Calculated properties

## rhombohedral MgCd₃Cl₈ (space group R3̄m)
r2SCAN+rVV10 results
monolayer strain on release from the crystal: -0.2 %
layer-to-layer distance in the crystal: 5.83 Å
distance of closest approach between atoms of different layers: 3.64 Å

## rhombohedral Ti₂AsTe₂ (space group R3̄m)
r2SCAN+rVV10 results
monolayer strain on release from the crystal: -0.2 %
layer-to-layer distance in the crystal: 9.64 Å
distance of closest approach between atoms of different layers: 3.94 Å

## orthorhombic Co₂TaTe₂ (space group Pnma)
r2SCAN+rVV10 results
monolayer strain on release from the crystal: 0.0 %
layer-to-layer distance in the crystal: 9.10 Å
distance of closest approach between atoms of different layers: 4.02 Å